DFT results

amorphous In-Zn-O with In:Zn = 1:5, O atom (bonded to 2 In and 2 Zn; 3.29 Å from the defect) at an O vacancy (charge 0; the missing O was bonded to 4 Zn; nearest metals Zn at 1.6 Å, Zn at 1.7 Å, Zn at 1.8 Å, Zn at 2.0 Å and Zn at 3.4 Å) / r2SCAN (remark: not checked against measurements; a learned potential made the glass; with the core hole its sign may differ) / initial-state O 1s core-level shift (CLS) from the mean O binding energy in the defect-free film 0.06 eV / initial-state ΔBE(O 1s) vs. the same atom without the defect -0.06 eV
amorphous In-Zn-O with In:Zn = 1:3, O atom (bonded to 1 In and 2 Zn; to 2 In and 2 Zn without the defect; 3.05 Å from the defect) at an O vacancy (charge 0; the missing O was bonded to 3 In and 1 Zn; nearest metals In at 1.8 Å, In at 2.0 Å, Zn at 2.5 Å, In at 2.7 Å and In at 3.5 Å) / r2SCAN (remark: not checked against measurements; a learned potential made the glass; it may ionize in a larger cell; with the core hole its sign may differ) / initial-state O 1s core-level shift (CLS) from the mean O binding energy in the defect-free film -0.80 eV / initial-state ΔBE(O 1s) vs. the same atom without the defect -0.52 eV
amorphous In-Ga-Zn oxide (In:Ga:Zn = 4:1:1), O atom (bonded to 3 In and 1 Ga; 2.65 Å from the defect) at interstitial H (charge -1; as H on metal; nearest metals Ga at 1.6 Å, In at 2.0 Å, In at 3.1 Å, In at 3.3 Å and In at 3.4 Å) / r2SCAN (remark: not checked against measurements; a learned potential made the glass; usually not the lowest form at this charge; includes a lasting rearrangement of the glass; without the cell's charged background, about 0.2 eV higher per unit of positive charge; with the core hole its sign may differ) / initial-state O 1s core-level shift (CLS) from the mean O binding energy in the defect-free film 0.56 eV / initial-state ΔBE(O 1s) vs. the same atom without the defect 0.06 eV
a-InGaZnO4 (low density, 4.75 g/cc), O atom (bonded to 2 In and 1 Ga; to 2 In, 1 Ga and 1 Zn without the defect; 2.77 Å from the defect) at an O vacancy holding one H (charge -1; as H on metal; the missing O was bonded to 2 In, 1 Ga and 1 Zn; nearest metals In at 1.7 Å, Ga at 2.0 Å, In at 2.4 Å, Zn at 2.7 Å and Zn at 3.4 Å) / r2SCAN (remark: not checked against measurements; a learned potential made the glass; it may ionize in a larger cell; metals trap two of the electrons, and in HSE06 such forms are almost never as stable as charge +1; without the cell's charged background, about 0.2 eV higher per unit of positive charge; with the core hole its sign may differ) / initial-state O 1s core-level shift (CLS) from the mean O binding energy in the defect-free film 0.43 eV / initial-state ΔBE(O 1s) vs. the same atom without the defect -0.21 eV
amorphous In-Ga-Zn oxide (In:Ga:Zn = 1:2:1), O atom (bonded to 1 In, 1 Ga and 2 Zn; 2.54 Å from the defect) at an O vacancy holding one H (charge -1; as H on metal; the missing O was bonded to 1 In, 1 Ga and 1 Zn; nearest metals Ga at 1.8 Å, Zn at 2.1 Å, In at 2.6 Å, Zn at 3.0 Å and Ga at 3.2 Å) / r2SCAN (remark: not checked against measurements; a learned potential made the glass; it may ionize in a larger cell; metals trap two of the electrons, and in HSE06 such forms are almost never as stable as charge +1; without the cell's charged background, about 0.2 eV higher per unit of positive charge; with the core hole its sign may differ) / initial-state O 1s core-level shift (CLS) from the mean O binding energy in the defect-free film 0.02 eV / initial-state ΔBE(O 1s) vs. the same atom without the defect -0.15 eV
amorphous Ga-Zn-O with Ga:Zn = 2:1, O atom (bonded to 1 Ga and 2 Zn; 3.93 Å from the defect) at interstitial H (charge -1; as H on metal; nearest metals Ga at 1.6 Å, Zn at 2.1 Å, Zn at 2.8 Å, Ga at 2.9 Å and Zn at 3.5 Å) / r2SCAN (remark: not checked against measurements; a learned potential made the glass; usually not the lowest form at this charge; includes a lasting rearrangement of the glass; without the cell's charged background, about 0.2 eV higher per unit of positive charge; with the core hole its sign may differ) / initial-state O 1s core-level shift (CLS) from the mean O binding energy in the defect-free film -0.46 eV / initial-state ΔBE(O 1s) vs. the same atom without the defect -0.03 eV
amorphous In-Ga-Zn-O (In:Ga:Zn = 3:1:1), O atom (bonded to 3 In and 1 Zn; 2.58 Å from the defect) at an O vacancy (charge +2; the missing O was bonded to 2 In, 1 Ga and 1 Zn; nearest metals Zn at 2.3 Å, In at 2.5 Å, In at 2.7 Å, Ga at 2.9 Å and In at 3.1 Å) / r2SCAN (remark: not checked against measurements; a learned potential made the glass; without the cell's charged background, about 0.2 eV higher per unit of positive charge; with the core hole its sign may differ) / initial-state O 1s core-level shift (CLS) from the mean O binding energy in the defect-free film 0.33 eV / initial-state ΔBE(O 1s) vs. the same atom without the defect 0.27 eV
amorphous Ga-Zn-O with Ga:Zn = 5:1, O atom (bonded to 2 Ga and 1 Zn; 2.72 Å from the defect) at interstitial H (charge -1; as a hydroxyl; nearest metals Ga at 2.4 Å, Ga at 2.5 Å, Ga at 2.6 Å, Ga at 3.1 Å and Ga at 3.2 Å) / r2SCAN (remark: not checked against measurements; a learned potential made the glass; metals trap two of the electrons; includes a lasting rearrangement of the glass; without the cell's charged background, about 0.2 eV higher per unit of positive charge; with the core hole its sign may differ) / initial-state O 1s core-level shift (CLS) from the mean O binding energy in the defect-free film 0.00 eV / initial-state ΔBE(O 1s) vs. the same atom without the defect 0.21 eV
amorphous In-Ga oxide (In:Ga = 3:1), O atom (bonded to 3 In; to 4 In without the defect; 2.77 Å from the defect) at an O vacancy holding one H (charge +1; as H on metal; the missing O was bonded to 4 In; nearest metals In at 1.9 Å, In at 2.3 Å, In at 2.6 Å, In at 2.8 Å and In at 3.3 Å) / r2SCAN (remark: not checked against measurements; a learned potential made the glass; without the cell's charged background, about 0.2 eV higher per unit of positive charge; with the core hole its sign may differ) / initial-state O 1s core-level shift (CLS) from the mean O binding energy in the defect-free film -0.62 eV / initial-state ΔBE(O 1s) vs. the same atom without the defect -0.17 eV
amorphous In-Zn oxide (In:Zn = 2:1), O atom (bonded to 3 In and 1 Zn; 3.34 Å from the defect) at an O vacancy with one H 2.8 Å away (charge -1; as H on metal; the missing O was bonded to 3 In; the metals nearest to the vacant site are In at 1.4 Å, Zn at 2.0 Å, Zn at 2.4 Å, In at 2.5 Å and Zn at 3.2 Å) / r2SCAN (remark: not checked against measurements; a learned potential made the glass; the structure isn't a minimum in HSE06; it may ionize in a larger cell; metals trap two of the electrons, and in HSE06 such forms are almost never as stable as charge +1; without the cell's charged background, about 0.2 eV higher per unit of positive charge; with the core hole its sign may differ) / initial-state O 1s core-level shift (CLS) from the mean O binding energy in the defect-free film 0.01 eV / initial-state ΔBE(O 1s) vs. the same atom without the defect -0.09 eV
amorphous In-Zn-O with In:Zn = 1:2, O atom (neighbours Zn at 2.02 Å (which has 4 O), In at 2.14 Å (6 O), In at 2.18 Å (6 O)), defect-free, quenched sample 5 / r2SCAN (remark: not checked against measurements; a learned potential made the glass) / initial-state O 1s core-level shift (CLS) from the mean O binding energy in the defect-free film 0.21 eV
amorphous Ga2O3, O atom (bonded to 3 Ga; 3.56 Å from the defect) at interstitial H (charge -1; as H on metal; nearest metals Ga at 1.6 Å, Ga at 2.5 Å, Ga at 3.0 Å, Ga at 3.2 Å and Ga at 3.3 Å) / r2SCAN (remark: not checked against measurements; a learned potential made the glass; usually not the lowest form at this charge; includes a lasting rearrangement of the glass; without the cell's charged background, about 0.2 eV higher per unit of positive charge; with the core hole its sign may differ) / initial-state O 1s core-level shift (CLS) from the mean O binding energy in the defect-free film 0.27 eV / initial-state ΔBE(O 1s) vs. the same atom without the defect 0.06 eV
amorphous In-Ga-O with In:Ga = 2:1, O atom (bonded to 2 In and 1 Ga; 3.29 Å from the defect) at an O vacancy holding two H (charge +2; as one H on metal and a hydroxyl; the missing O was bonded to 2 In and 1 Ga; nearest metals Ga at 1.9 Å, In at 2.2 Å, In at 2.2 Å, In at 3.4 Å and In at 3.7 Å) / r2SCAN (remark: not checked against measurements; a learned potential made the glass; without the cell's charged background, about 0.2 eV higher per unit of positive charge; with the core hole its sign may differ) / initial-state O 1s core-level shift (CLS) from the mean O binding energy in the defect-free film -0.04 eV / initial-state ΔBE(O 1s) vs. the same atom without the defect 0.11 eV
amorphous In-Zn oxide (In:Zn = 1:1), O atom (bonded to 4 In; 2.84 Å from the defect) at an O vacancy holding one H (charge +1; as H on metal; the missing O was bonded to 2 In and 2 Zn; nearest metals Zn at 1.9 Å, In at 2.1 Å, Zn at 2.6 Å, In at 3.0 Å and In at 3.6 Å) / r2SCAN (remark: not checked against measurements; a learned potential made the glass; without the cell's charged background, about 0.2 eV higher per unit of positive charge; with the core hole its sign may differ) / initial-state O 1s core-level shift (CLS) from the mean O binding energy in the defect-free film 0.36 eV / initial-state ΔBE(O 1s) vs. the same atom without the defect 0.05 eV
amorphous In-Ga-Zn-O (In:Ga:Zn = 2:1:3), O atom (bonded to 3 In and 1 Ga; 2.60 Å from the defect) at an O vacancy holding one H (charge -1; as H on metal; the missing O was bonded to 3 In; nearest metals In at 2.1 Å, In at 2.6 Å, In at 2.6 Å, Ga at 2.6 Å and Ga at 3.1 Å) / r2SCAN (remark: not checked against measurements; a learned potential made the glass; the structure isn't a minimum in HSE06; it may ionize in a larger cell; metals trap two of the electrons, and in HSE06 such forms are almost never as stable as charge +1; without the cell's charged background, about 0.2 eV higher per unit of positive charge; with the core hole its sign may differ) / initial-state O 1s core-level shift (CLS) from the mean O binding energy in the defect-free film 0.05 eV / initial-state ΔBE(O 1s) vs. the same atom without the defect 0.09 eV
amorphous In2O3, O atom (bonded to 4 In; 3.48 Å from the defect) (the higher in shift of 2 such) at an O vacancy (charge +2; the missing O was bonded to 3 In; nearest metals In at 2.2 Å, In at 2.3 Å, In at 2.4 Å, In at 3.1 Å and In at 3.2 Å) / r2SCAN (remark: not checked against measurements; a learned potential made the glass; without the cell's charged background, about 0.2 eV higher per unit of positive charge; with the core hole its sign may differ) / initial-state O 1s core-level shift (CLS) from the mean O binding energy in the defect-free film 0.09 eV / initial-state ΔBE(O 1s) vs. the same atom without the defect -0.08 eV
amorphous In-Ga-Zn-O (In:Ga:Zn = 2:1:1), O atom (bonded to 2 In and 1 Ga; 2.88 Å from the defect) at an O vacancy holding one H (charge -1; as H on metal; the missing O was bonded to 1 In, 1 Ga and 1 Zn; nearest metals Ga at 1.5 Å, In at 1.9 Å, Zn at 2.4 Å, Ga at 3.4 Å and Ga at 3.6 Å) / r2SCAN (remark: not checked against measurements; a learned potential made the glass; it may ionize in a larger cell; metals trap two of the electrons, and in HSE06 such forms are almost never as stable as charge +1; without the cell's charged background, about 0.2 eV higher per unit of positive charge; with the core hole its sign may differ) / initial-state O 1s core-level shift (CLS) from the mean O binding energy in the defect-free film -0.36 eV / initial-state ΔBE(O 1s) vs. the same atom without the defect -0.07 eV
amorphous In-Ga-Zn-O (In:Ga:Zn = 5:1:6), O atom (bonded to 1 In, 1 Ga and 1 Zn; 3.05 Å from the defect) at an O vacancy (charge 0; the missing O was bonded to 2 In and 1 Ga; nearest metals In at 1.6 Å, Ga at 1.7 Å, In at 2.4 Å, Zn at 3.3 Å and In at 3.6 Å) / r2SCAN (remark: not checked against measurements; a learned potential made the glass; it may ionize in a larger cell; with the core hole its sign may differ) / initial-state O 1s core-level shift (CLS) from the mean O binding energy in the defect-free film -0.17 eV / initial-state ΔBE(O 1s) vs. the same atom without the defect 0.07 eV
amorphous In-Ga-O with In:Ga = 1:1, O atom (bonded to 3 Ga; 2.00 Å from the defect) at an O vacancy (charge +2; the missing O was bonded to 3 Ga; nearest metals Ga at 2.0 Å, Ga at 2.2 Å, Ga at 2.3 Å, Ga at 3.2 Å and In at 3.5 Å) / r2SCAN (remark: not checked against measurements; a learned potential made the glass; without the cell's charged background, about 0.2 eV higher per unit of positive charge; with the core hole its sign may differ) / initial-state O 1s core-level shift (CLS) from the mean O binding energy in the defect-free film 0.56 eV / initial-state ΔBE(O 1s) vs. the same atom without the defect 0.22 eV
amorphous In-Ga-Zn oxide (In:Ga:Zn = 2:3:1), O atom (bonded to 2 In and 1 Ga; 3.17 Å from the defect) at an O vacancy (charge +2; the missing O was bonded to 1 In and 2 Ga; nearest metals Ga at 2.2 Å, In at 2.2 Å, Ga at 2.8 Å, Zn at 3.0 Å and In at 3.1 Å) / r2SCAN (remark: not checked against measurements; a learned potential made the glass; without the cell's charged background, about 0.2 eV higher per unit of positive charge; with the core hole its sign may differ) / initial-state O 1s core-level shift (CLS) from the mean O binding energy in the defect-free film 0.06 eV / initial-state ΔBE(O 1s) vs. the same atom without the defect 0.05 eV
amorphous In-Ga-Zn-O (In:Ga:Zn = 2:1:2), O atom (bonded to 1 In and 3 Zn; 3.47 Å from the defect) at an O vacancy (charge 0; the missing O was bonded to 1 In, 1 Ga and 1 Zn; nearest metals Ga at 1.7 Å, Zn at 1.8 Å, Zn at 2.6 Å, In at 2.9 Å and Ga at 3.7 Å) / r2SCAN (remark: not checked against measurements; a learned potential made the glass; with the core hole its sign may differ) / initial-state O 1s core-level shift (CLS) from the mean O binding energy in the defect-free film 0.14 eV / initial-state ΔBE(O 1s) vs. the same atom without the defect 0.03 eV
amorphous Ga-Zn oxide (Ga:Zn = 1:1), O atom (bonded to 2 Ga and 2 Zn; 3.35 Å from the defect) at interstitial H (charge +1; as a hydroxyl; nearest metals Ga at 2.4 Å, Zn at 2.4 Å, Ga at 2.7 Å, Ga at 2.7 Å and Zn at 2.9 Å) / r2SCAN (remark: not checked against measurements; a learned potential made the glass; includes a lasting rearrangement of the glass; without the cell's charged background, about 0.2 eV higher per unit of positive charge; with the core hole its sign may differ) / initial-state O 1s core-level shift (CLS) from the mean O binding energy in the defect-free film 0.69 eV / initial-state ΔBE(O 1s) vs. the same atom without the defect -0.01 eV
amorphous In-Ga-Zn-O (In:Ga:Zn = 1:1:2), O atom (bonded to 1 In, 1 Ga and 1 Zn; 2.67 Å from the defect) at an O vacancy with one H 2.2 Å away (charge -1; as H on metal; the missing O was bonded to 2 Ga and 1 Zn; the metals nearest to the vacant site are Ga at 1.6 Å, Zn at 1.7 Å, Ga at 2.7 Å, Zn at 3.1 Å and Zn at 3.2 Å) / r2SCAN (remark: not checked against measurements; a learned potential made the glass; metals trap two of the electrons, and in HSE06 such forms are almost never as stable as charge +1; includes a lasting rearrangement of the glass; without the cell's charged background, about 0.2 eV higher per unit of positive charge; with the core hole its sign may differ) / initial-state O 1s core-level shift (CLS) from the mean O binding energy in the defect-free film -0.31 eV / initial-state ΔBE(O 1s) vs. the same atom without the defect -0.04 eV
amorphous In-Zn-O with In:Zn = 5:1, O atom (neighbours In at 2.10 Å (which has 5 O), In at 2.14 Å (5 O), In at 2.20 Å (5 O), In at 2.55 Å (7 O)), defect-free, quenched sample 3 / r2SCAN (remark: not checked against measurements; a learned potential made the glass) / initial-state O 1s core-level shift (CLS) from the mean O binding energy in the defect-free film 0.16 eV
amorphous In-Ga-Zn-O (In:Ga:Zn = 3:2:1), O atom (bonded to 2 In and 1 Ga; 3.02 Å from the defect) at interstitial H (charge -1; as a hydroxyl; nearest metals Ga at 2.4 Å, In at 2.8 Å, In at 3.0 Å, In at 3.2 Å and Ga at 3.2 Å) / r2SCAN (remark: not checked against measurements; a learned potential made the glass; it may ionize in a larger cell; metals trap two of the electrons, and in HSE06 such forms are almost never as stable as charge +1; includes a lasting rearrangement of the glass; without the cell's charged background, about 0.2 eV higher per unit of positive charge; with the core hole its sign may differ) / initial-state O 1s core-level shift (CLS) from the mean O binding energy in the defect-free film -0.06 eV / initial-state ΔBE(O 1s) vs. the same atom without the defect 0.19 eV
amorphous Ga-Zn-O with Ga:Zn = 1:5, O atom (bonded to 1 Ga and 2 Zn; 3.02 Å from the defect) at interstitial H (charge +1; as a hydroxyl; nearest metals Zn at 2.4 Å, Ga at 2.5 Å, Zn at 2.6 Å, Ga at 2.6 Å and Zn at 2.8 Å) / r2SCAN (remark: not checked against measurements; a learned potential made the glass; without the cell's charged background, about 0.2 eV higher per unit of positive charge; with the core hole its sign may differ) / initial-state O 1s core-level shift (CLS) from the mean O binding energy in the defect-free film -0.25 eV / initial-state ΔBE(O 1s) vs. the same atom without the defect 0.13 eV
amorphous In-Ga-Zn-O (In:Ga:Zn = 10:1:1), O atom (bonded to 4 In; 3.24 Å from the defect) at an O vacancy holding two H (charge 0; as two H on metals; the missing O was bonded to 3 In and 1 Ga; nearest metals Ga at 1.8 Å, In at 2.3 Å, In at 2.4 Å, In at 2.5 Å and In at 3.6 Å) / r2SCAN (remark: not checked against measurements; a learned potential made the glass; includes a lasting rearrangement of the glass; with the core hole its sign may differ) / initial-state O 1s core-level shift (CLS) from the mean O binding energy in the defect-free film 0.13 eV / initial-state ΔBE(O 1s) vs. the same atom without the defect 0.02 eV
amorphous In-Ga-Zn-O (In:Ga:Zn = 5:1:3), O atom (bonded to 2 In and 2 Zn; 3.73 Å from the defect) at an O vacancy (charge +2; the missing O was bonded to 2 In and 2 Zn; nearest metals In at 2.3 Å, In at 2.5 Å, Zn at 2.5 Å, Zn at 2.7 Å and Zn at 2.8 Å) / r2SCAN (remark: not checked against measurements; a learned potential made the glass; includes a lasting rearrangement of the glass; without the cell's charged background, about 0.2 eV higher per unit of positive charge; with the core hole its sign may differ) / initial-state O 1s core-level shift (CLS) from the mean O binding energy in the defect-free film 0.23 eV / initial-state ΔBE(O 1s) vs. the same atom without the defect 0.34 eV
amorphous In-Ga-O with In:Ga = 1:2, O atom (neighbours Ga at 1.85 Å (which has 4 O), Ga at 1.86 Å (4 O), In at 2.11 Å (5 O)), defect-free, quenched sample 8 / r2SCAN (remark: not checked against measurements; a learned potential made the glass) / initial-state O 1s core-level shift (CLS) from the mean O binding energy in the defect-free film 0.38 eV
amorphous In-Ga-Zn-O (In:Ga:Zn = 1:4:1), O atom (bonded to 1 Ga and 2 Zn; 2.73 Å from the defect) at an O vacancy (charge +2; the missing O was bonded to 2 Ga and 1 Zn; nearest metals Ga at 2.3 Å, Zn at 2.4 Å, Ga at 2.6 Å, Ga at 3.5 Å and Ga at 3.6 Å) / r2SCAN (remark: not checked against measurements; a learned potential made the glass; without the cell's charged background, about 0.2 eV higher per unit of positive charge; with the core hole its sign may differ) / initial-state O 1s core-level shift (CLS) from the mean O binding energy in the defect-free film -0.43 eV / initial-state ΔBE(O 1s) vs. the same atom without the defect 0.41 eV